Simulation summary

Crystal, Space group, Theory, Result
antiperovskite Sr3SnO, Pm-3m, HSE06 hybrid DFT, calculated minimum direct band gap 0.18 eV
monoclinic Li2B2TeSe3, C2, r2SCAN meta-GGA, formation energy from the elements -0.56 eV/atom